* PSbV (Pmm2): r²SCAN+rVV10 volumetric mass density 6.04 g cm⁻³, decomposition energy (negative if stable) 48 meV/atom, crystal binding energy relative to isolated atoms 4.33 eV atom⁻¹, electronic density of states at the Fermi level N(EF) 0.29 per eV per atom
* MoN4Sc2 (Pmma): DFT-r2SCAN volumetric mass density 4.55 g cm⁻³, crystal binding energy relative to isolated atoms 6.03 eV atom⁻¹
* Ca4Si2Sr (I4/mmm): DFT-r2SCAN ΔHf -0.45 eV atom⁻¹
* Co4YZr (F-43m): DFT-PBEsol net magnetization 0.00 μB/atom
* Rh3SiTa (Cmmm): DFT-r2SCAN ΔHf -0.60 eV atom⁻¹
* BiNbO6Re (P21/c): DFT-HSE06 net magnetization 0.00 μB/atom
* B4Mn2Ta (Immm): DFT-r2SCAN volumetric mass density 8.99 g cm⁻³, decomposition energy (negative if stable) -13 meV/atom, crystal binding energy relative to isolated atoms 6.20 eV atom⁻¹, electronic density of states at the Fermi level N(EF) 0.24 per eV per atom
* LiO4VY (P-421m), double counting: following, kelvin: 600: r²SCAN+DMFT at 600 K percentage of magnetic-ion-derived states at the poorer edge of the DMFT gap Eg, reported as 0 if Eg is zero or set by a wide band 83 %
* LiFe3Pd4Al8 (R-3m): DFT-r2SCAN largest atomic magnetic moment 1.96 μ_B, magnetisation μ0M 0.00 T, abs(P(EF)) 0.00 %, magnetic energy difference ΔE = E_other − EFM (lowest-energy other order) -96 meV per magnetic atom
* alpha-chromium(III) oxide: r²SCAN+U net magnetization 0.00 μB/atom
* FePt2 (I4/mmm): DFT-r2SCAN K0 234 GPa
* IrSbZn2 (P21/c): r²SCAN+rVV10 ΔHf -0.21 eV atom⁻¹